First-principles data

| Formula | Symmetry | Case | Theory | Result |
|---|---|---|---|---|
| Al$_{3}$P$_{2}$As | #12 | ordered C2/m structure | HSE06 hybrid DFT | calculated band gap 0.0 eV |
| AlRu$_{7}$ | #225 | [110], [001] shear strain component = +2.25% | GFN1-xTB (tight binding) | energy relative to the unstrained cell 3.642 meV/atom; shear stress 3.845 GPa |
| ZnPbSn2O6 | R3 | - | MACE-MPA-0 (machine-learned potential) | bulk modulus 141 GPa |
| Na2NbVS4 | P-6m2 | - | DFT (PBEsol) | bulk modulus 82 GPa |